We ran PBEsol on HSE06 geometries on the Zr$_{\mathrm{Al}}$–Zn$_{\mathrm{Al}}$ center in AlN (charge -1, spin 1/2, about Cs symmetry, nucleus: Al with 4 N at 1.84 to 1.90 Å, 3.26 Å from the atom with the most spin, mean of 2 alike) (remark: the isotropic part lacks core polarization) and found that its isotropic ²⁷Al HFCC is 15.3 MHz and its ²⁷Al anisotropic hyperfine constant b (A∥ = a + 2b) is 1.22 MHz.